Within HSE06 + one-dimensional multiphonon theory, P on the O site (PO) in monoclinic hafnia (P21/c, #14) (O sublattice position coordinated by 4 Hf atoms, mean separation 2.20 Å, total spin magnetization 1 μB (charge state +4), 0 μB (charge state +3)) (remark: it has rearranged away from the named sites; one charge is never the lowest (negative U); the host also self-traps holes; the repulsion is overstated; such values missed their lab check badly, and real capture can be far faster) is found to have a direct multiphonon capture cross-section at 300 K (hole capture at charge +3) of 4e-24 cm², a direct multiphonon capture cross-section at 450 K (hole capture at charge +3) of 8.9e-23 cm², a direct multiphonon capture coefficient at 300 K (hole capture at charge +3) of 2.6e-17 cm³/s and an activation energy of the capture cross-section near 300 K (hole capture at charge +3) of 0.21 eV.